* Li₂PbGeS₃Se in Cmm2, Cm ordering, 44% unlike pairs: PET-OMat-S (machine-learned potential) bulk modulus B 20 GPa
* ZrTiSi3 in Cmmm: GGA-PBEsol bulk modulus B 121 GPa
* CoNi₄Cu₃ in Cmmm: PET-OMat-S (machine-learned potential) bulk modulus B 180 GPa
* Li₃AgSc₄Se₈ in P3̄m1, lattice parameters set to Li₃AgLu₄Se₈ values: GGA-PBEsol bulk modulus B 40 GPa
* MgTa₃Fe₈ in R3m: EAM (force field) bulk modulus B 201 GPa
* ordered Ba₀.₂₅Ca₀.₇₅Se in Cmmm, lattice parameters set to BaCa₃S₄ values: HSE06 bulk modulus B 75 GPa
* MoNbAs₃ in C2/m: GGA-PBEsol bulk modulus B 112 GPa
* ThBi in Pm-3m: GGA-PBEsol bulk modulus B 82 GPa